First-principles data

Within r2SCAN+rVV10, CsKSn2S3 (R32) is found to have a calculated band gap of 0.89 eV.